## Nb3C2 (space group P-3m1)
DFT-r2SCAN results
reflectivity for light of wavelength 450 nm: 51 %
reflectivity for light of wavelength 550 nm: 57 %
reflectivity for light of wavelength 633 nm: 58 %
reflectivity for light of wavelength 650 nm: 58 %

## cubic Laves phase YbFe2 (space group Fd-3m)
DFT-r2SCAN results
reflectivity for light of wavelength 450 nm: 54 %
reflectivity for light of wavelength 550 nm: 59 %
reflectivity for light of wavelength 633 nm: 56 %
reflectivity for light of wavelength 650 nm: 56 %

## NbAlB4 (space group P6/mmm)
DFT-r2SCAN results
reflectivity for light of wavelength 450 nm: 51 %
reflectivity for light of wavelength 550 nm: 51 %
reflectivity for light of wavelength 633 nm: 54 %
reflectivity for light of wavelength 650 nm: 54 %

## LaAu6Zn6 (space group Immm)
DFT-r2SCAN results
reflectivity for light of wavelength 450 nm: 64 %
reflectivity for light of wavelength 550 nm: 71 %
reflectivity for light of wavelength 633 nm: 69 %
reflectivity for light of wavelength 650 nm: 69 %

## Rh2PtCu (space group I-4m2)
DFT-r2SCAN results
reflectivity for light of wavelength 450 nm: 72 %
reflectivity for light of wavelength 550 nm: 77 %
reflectivity for light of wavelength 633 nm: 78 %
reflectivity for light of wavelength 650 nm: 78 %

## Nb2FeCo9 (space group P4/mmm)
DFT-r2SCAN results
reflectivity for light of wavelength 450 nm: 63 %
reflectivity for light of wavelength 550 nm: 65 %
reflectivity for light of wavelength 633 nm: 66 %
reflectivity for light of wavelength 650 nm: 66 %

## Ni3N (trinickel nitride) (space group P6322)
DFT-r2SCAN results
reflectivity for light of wavelength 450 nm: 48 %
reflectivity for light of wavelength 550 nm: 53 %
reflectivity for light of wavelength 633 nm: 56 %
reflectivity for light of wavelength 650 nm: 57 %

## Y3IrC4 (space group Immm)
DFT-r2SCAN results
reflectivity for light of wavelength 450 nm: 40 %
reflectivity for light of wavelength 550 nm: 38 %
reflectivity for light of wavelength 633 nm: 35 %
reflectivity for light of wavelength 650 nm: 35 %

## CaYbAsCl (space group R3m)
r2SCAN+rVV10 results
reflectivity for light of wavelength 450 nm: 24 %
reflectivity for light of wavelength 550 nm: 23 %
reflectivity for light of wavelength 633 nm: 20 %
reflectivity for light of wavelength 650 nm: 19 %

## Sr2Pt (space group Fm-3m)
DFT-r2SCAN results
reflectivity for light of wavelength 450 nm: 41 %
reflectivity for light of wavelength 550 nm: 71 %
reflectivity for light of wavelength 633 nm: 68 %
reflectivity for light of wavelength 650 nm: 67 %

## Fe2CuGe2 (space group Pmma)
DFT-r2SCAN results
reflectivity for light of wavelength 450 nm: 54 %
reflectivity for light of wavelength 550 nm: 54 %
reflectivity for light of wavelength 633 nm: 51 %
reflectivity for light of wavelength 650 nm: 51 %

## SrCa2 (space group P4/nmm)
DFT-r2SCAN results
reflectivity for light of wavelength 450 nm: 65 %
reflectivity for light of wavelength 550 nm: 76 %
reflectivity for light of wavelength 633 nm: 73 %
reflectivity for light of wavelength 650 nm: 73 %

## NiRhTe4 (space group C2/m)
r2SCAN+rVV10 results
reflectivity for light of wavelength 450 nm: 57 %
reflectivity for light of wavelength 550 nm: 58 %
reflectivity for light of wavelength 633 nm: 60 %
reflectivity for light of wavelength 650 nm: 61 %

## Mg6AgGa (space group I4/mmm)
DFT-r2SCAN results
reflectivity for light of wavelength 450 nm: 88 %
reflectivity for light of wavelength 550 nm: 88 %
reflectivity for light of wavelength 633 nm: 87 %
reflectivity for light of wavelength 650 nm: 87 %

## Y5Rh2Cu (space group I4/mcm)
DFT-r2SCAN results
reflectivity for light of wavelength 450 nm: 51 %
reflectivity for light of wavelength 550 nm: 54 %
reflectivity for light of wavelength 633 nm: 55 %
reflectivity for light of wavelength 650 nm: 55 %

## Sr4MgZn (space group P4/mmm)
DFT-r2SCAN results
reflectivity for light of wavelength 450 nm: 47 %
reflectivity for light of wavelength 550 nm: 63 %
reflectivity for light of wavelength 633 nm: 71 %
reflectivity for light of wavelength 650 nm: 71 %

## MnCuAu2 (space group I4/mmm)
DFT-r2SCAN results
reflectivity for light of wavelength 450 nm: 59 %
reflectivity for light of wavelength 550 nm: 58 %
reflectivity for light of wavelength 633 nm: 62 %
reflectivity for light of wavelength 650 nm: 62 %

## ScPd7Si2 (space group I4/mmm)
DFT-r2SCAN results
reflectivity for light of wavelength 450 nm: 58 %
reflectivity for light of wavelength 550 nm: 56 %
reflectivity for light of wavelength 633 nm: 56 %
reflectivity for light of wavelength 650 nm: 56 %

## Sc5Au3 (space group P63/mcm)
DFT-r2SCAN results
reflectivity for light of wavelength 450 nm: 43 %
reflectivity for light of wavelength 550 nm: 48 %
reflectivity for light of wavelength 633 nm: 55 %
reflectivity for light of wavelength 650 nm: 54 %

## Ta4NbRu5 (space group P4/mmm)
DFT-r2SCAN results
reflectivity for light of wavelength 450 nm: 55 %
reflectivity for light of wavelength 550 nm: 53 %
reflectivity for light of wavelength 633 nm: 51 %
reflectivity for light of wavelength 650 nm: 51 %

## Mg3IrPd2Ga3 (space group P-62m)
DFT-r2SCAN results
reflectivity for light of wavelength 450 nm: 48 %
reflectivity for light of wavelength 550 nm: 57 %
reflectivity for light of wavelength 633 nm: 70 %
reflectivity for light of wavelength 650 nm: 71 %

## Zr3GeC (space group Cmcm)
DFT-r2SCAN results
reflectivity for light of wavelength 450 nm: 44 %
reflectivity for light of wavelength 550 nm: 44 %
reflectivity for light of wavelength 633 nm: 44 %
reflectivity for light of wavelength 650 nm: 44 %

## Cu3Ag (space group P-1)
DFT-r2SCAN results
reflectivity for light of wavelength 450 nm: 56 %
reflectivity for light of wavelength 550 nm: 67 %
reflectivity for light of wavelength 633 nm: 75 %
reflectivity for light of wavelength 650 nm: 79 %

## Y3RuPt2InSn2 (space group Amm2)
DFT-r2SCAN results
reflectivity for light of wavelength 450 nm: 49 %
reflectivity for light of wavelength 550 nm: 49 %
reflectivity for light of wavelength 633 nm: 45 %
reflectivity for light of wavelength 650 nm: 44 %